Computed values

Task: estimate the HSE12 result for C15 ZrCo2.
Answer: D(E) averaged from about 0.2 eV below to about 0.2 eV above EF 0.585 states/eV per atom

Task: estimate the GGA-PBEsol result for MoPtSi (space group Cmmm).
Answer: D(E) averaged from about 0.2 eV below to about 0.2 eV above EF 0.592 states/eV per atom

Task: estimate the GGA-PBEsol result for NiAlSn (space group F-43m) (at the lattice parameters of NiAlGe).
Answer: D(E) averaged from about 0.2 eV below to about 0.2 eV above EF 0.293 states/eV per atom, mean Fermi speed 10.35 10⁵ m/s, max. atomic spin moment ms 0.000 μ_B, Hill-averaged Poisson ratio 0.365, longitudinal sound velocity vl (polycrystalline) 6.360 km s⁻¹ and vt (polycrystal) 2.932 km s⁻¹

Q: What does GGA-PBEsol give for Y2Ga2Se (space group R-3m) ((0001)-plane biaxial strain: +3%)?
A: The D(E) averaged from about 0.2 eV below to about 0.2 eV above EF is 0.269 states/eV per atom, the elastic strain energy is 19.44 meV atom⁻¹ and the avg. in-plane stress (+ = tension) is 4.713 GPa.

Q: What does r2SCAN meta-GGA give for Ca2W2N5 (space group C2/m) (applied [010]–[001] shear of +4.5%)?
A: The D(E) averaged from about 0.2 eV below to about 0.2 eV above EF is 0.179 states/eV per atom, the elastic strain energy is 5.684 meV atom⁻¹ and the shear stress is 2.735 GPa.

Q: What does WC give for hcp In (space group P63/mmc)?
A: The D(E) averaged from about 0.2 eV below to about 0.2 eV above EF is 0.465 states/eV per atom and the mean Fermi speed is 13.29 10⁵ m/s.

Q: What does DFT-LDA give for Ti7Bi (space group I4/mmm) ((110)-plane biaxial strain: +1.5%) (remark: doubtful: the average over energy may be far from the value at the Fermi level itself, and can even change the other way)?
A: The D(E) averaged from about 0.2 eV below to about 0.2 eV above EF is 1.389 states/eV per atom.

Task: estimate the HSE06 hybrid DFT result for TaMn2In (space group P4/mmm).
Answer: D(E) averaged from about 0.2 eV below to about 0.2 eV above EF 0.249 states/eV per atom, spin polarisation in the vicinity of the Fermi level -30.72 % and max. atomic spin moment ms 3.523 μ_B

Q: What does r2SCAN+rVV10 give for Co3GaC (space group Pm-3m) (remark: doubtful: the average over energy may be far from the value at the Fermi level itself, and can even change the other way)?
A: The D(E) averaged from about 0.2 eV below to about 0.2 eV above EF is 0.539 states/eV per atom.

Task: estimate the r2SCAN meta-GGA result for Ti2Ir2Co2MgGa (space group P-4m2).
Answer: D(E) averaged from about 0.2 eV below to about 0.2 eV above EF 0.321 states/eV per atom, spin polarisation in the vicinity of the Fermi level 71.21 %, isotropic shear modulus μ (Hill approximation) 82.82 GPa, polycrystalline Young's modulus (Hill) 215.8 GPa, stiffness matrix element C11 316.1 GPa and stiffness matrix element C12 85.48 GPa

Q: What does DFT-LDA give for Ag2IrBr6 (space group Fm-3m) (at the lattice parameters of K2IrBr6)?
A: The D(E) averaged from about 0.2 eV below to about 0.2 eV above EF is 0.791 states/eV per atom.

Task: estimate the SCAN+rVV10 result for PdIn (space group C2/m).
Answer: D(E) averaged from about 0.2 eV below to about 0.2 eV above EF 0.345 states/eV per atom and energy relative to the CsCl-type phase -6.11 meV atom⁻¹

Q: What does TASK give for Pb2CuWO6 (space group Fm-3m) (on the lattice of Pb2MnWO6)?
A: The D(E) averaged from about 0.2 eV below to about 0.2 eV above EF is 0.216 states/eV per atom, the spin polarisation in the vicinity of the Fermi level is -100 % and the max. atomic spin moment ms is 0.705 μ_B.

Q: What does GGA-PBEsol give for U2Hf (space group P6/mmm)?
A: The D(E) averaged from about 0.2 eV below to about 0.2 eV above EF is 1.764 states/eV per atom, the mean Fermi speed is 2.121 10⁵ m/s, the isotropic shear modulus μ (Hill approximation) is 104.1 GPa, the polycrystalline Young's modulus (Hill) is 246.5 GPa, the stiffness matrix element C11 is 264.9 GPa and the stiffness matrix element C12 is 97.31 GPa.

Task: estimate the BLYP result for PtRhNiAl3 (space group P4mm) (-1.2% strain applied along the [110] axis).
Answer: D(E) averaged from about 0.2 eV below to about 0.2 eV above EF 0.338 states/eV per atom

Task: estimate the rVV10 result for Ga2As2Se3Te3 (space group P2/m) (at the lattice parameters of Ga2Sb2Se3Te3).
Answer: D(E) averaged from about 0.2 eV below to about 0.2 eV above EF 0.442 states/eV per atom, isotropic shear modulus μ (Hill approximation) 10.28 GPa, polycrystalline Young's modulus (Hill) 26.25 GPa, Hill-averaged Poisson ratio 0.277, longitudinal sound velocity vl (polycrystalline) 2.511 km s⁻¹ and vt (polycrystal) 1.396 km s⁻¹

Task: estimate the DFT-LDA result for Hf2S3 (space group C2/m).
Answer: D(E) averaged from about 0.2 eV below to about 0.2 eV above EF 0.384 states/eV per atom

Task: estimate the WC result for ScPtAgAl (space group F-43m).
Answer: D(E) averaged from about 0.2 eV below to about 0.2 eV above EF 0.482 states/eV per atom and mean Fermi speed 5.679 10⁵ m/s

Q: What does r2SCAN meta-GGA give for Ag2CuAu2 (space group I4mm) (on the lattice of Ag2CuIn2)?
A: The D(E) averaged from about 0.2 eV below to about 0.2 eV above EF is 0.311 states/eV per atom.

Task: estimate the GGA-PBEsol result for V3W3RhGa (space group R3).
Answer: D(E) averaged from about 0.2 eV below to about 0.2 eV above EF 1.335 states/eV per atom

Task: estimate the HSE06 hybrid DFT result for NbCrN (space group P4/nmm) ((100)-plane biaxial strain: +1.6%).
Answer: D(E) averaged from about 0.2 eV below to about 0.2 eV above EF 0.269 states/eV per atom

Task: estimate the HSE06+D3(BJ) result for NbPtSSe3 (space group P3m1).
Answer: D(E) averaged from about 0.2 eV below to about 0.2 eV above EF 0.348 states/eV per atom

Task: estimate the GGA-PBEsol result for TaAuGa2 (space group P4/mmm).
Answer: D(E) averaged from about 0.2 eV below to about 0.2 eV above EF 0.359 states/eV per atom, mean Fermi speed 5.054 10⁵ m/s, isotropic shear modulus μ (Hill approximation) 48.75 GPa, polycrystalline Young's modulus (Hill) 133.1 GPa, stiffness matrix element C11 209.3 GPa and stiffness matrix element C12 165.1 GPa

Q: What does r2SCAN meta-GGA give for NbMo (space group Cmmm)?
A: The D(E) averaged from about 0.2 eV below to about 0.2 eV above EF is 0.608 states/eV per atom and the mean Fermi speed is 7.701 10⁵ m/s.